Simulation summary

Formula & Symmetry & Method & Remark & Electronic density of states near the Fermi level (within about 0.2 eV) [states/eV per atom] & Spin polarization near the Fermi level [%] & Largest local spin magnetic moment μ$_{spin}$ [μB] \\
\hline
FeO$_{3}$Ru & No. 38 & optB88-vdW & not the ground state & 0.747 & 4.54 & 3.039 \\